## KO$_2$Y in P6$_3$/mmc
HSE results
formation energy per atom: -2.85 eV atom⁻¹

## Cd$_2$SeTe$_3$Zn$_2$ in C2
MACE-MPA-0 (machine-learned potential) results
formation energy per atom: -0.53 eV atom⁻¹

## chalcopyrite GeMgP$_2$
optB88-vdW results
remark: doubtful: it includes the strain energy of another functional's geometry
formation energy per atom: -0.37 eV atom⁻¹

## Zn2GeSiAs4 in I-42m, tetragonal
TM results
remark: doubtful: it includes the strain energy of another functional's geometry
formation energy per atom: -0.09 eV atom⁻¹

## HfP$_4$Ti$_3$ in Pm$\bar{3}$m
PET-OMAD-S (machine-learned potential) results
formation energy per atom: -1.21 eV atom⁻¹

## LiLuTe$_2$ in R$\bar{3}$m
rSCAN results
remark: doubtful: it includes the strain energy of another functional's geometry
formation energy per atom: -1.45 eV atom⁻¹

## NbS$_4$Sc in P2/c
optB88-vdW results
formation energy per atom: -1.50 eV atom⁻¹

## Ce$_2$N$_2$S in P$\bar{3}$m1
HSE results
formation energy per atom: -1.98 eV atom⁻¹

## Ba$_2$O$_4$Si in Fddd
LDA results
remark: doubtful: it includes the strain energy of another functional's geometry
formation energy per atom: -3.29 eV atom⁻¹
experimental value: Ba2O4Si (Pnma): formation enthalpy -544.8 kcal/mol

## Mg$_2$PbS$_2$Se$_2$Sn in Cm
HSE results
formation energy per atom: -0.93 eV atom⁻¹

## Al$_2$InN$_4$Y in I$\bar{4}$
GGA-PBEsol results
formation energy per atom: -1.09 eV atom⁻¹

## RbNaSe in P4/nmm
PET-OMat-S (machine-learned potential) results
formation energy per atom: -1.09 eV atom⁻¹